Within ωB97M-V//r²SCAN+rVV10 with a CCSD(T) cluster correction, the reaction N-SiH(NMe2)2* + H → N-Si(NMe2)2* + H2 (hydrogen abstraction by a radical; following N-H* + SiH(NMe2)3 → N-SiH(NMe2)2* + HNMe2; the grafted Si is bonded to one NH of the surface) on (0001) surface of β-Si3N4 covered by 6.0 NH2 and 6.0 NH per nm² (surface cell area 1.50 nm²) (remark: not checked against measurements) is found to have a reaction energy (from the separated reactants to the separated products) of -0.40 eV, a reaction energy (from the separated reactants to the adsorbed products, before desorption) of -0.46 eV and a desorption energy of the gaseous product of 0.06 eV.

a regular Si-Si bond near the interface of Si4O5N2 on Si(001) (0.1 Å into the amorphous Si4O5N2 from interface 2, total charge 0, reaction: Si-Si + HF → Si-F + H-Si) was studied in r²SCAN+rVV10 + transition-state theory with a kT/h prefactor (remark: one path at one site in one model; the reactants have a lower arrangement; not checked against measurements), where its log10 of the zero-point-corrected forward rate per second (at 125 °C) equals -3.1 and its log10 of the zero-point-corrected forward rate per second (at 400 °C) equals 3.7.